DFT results

According to HSE, a Ti6Pb2O(10-10) slab in P-3m1, no. 164 (15.4 Å thin film) has a work function φ of 4.05 eV.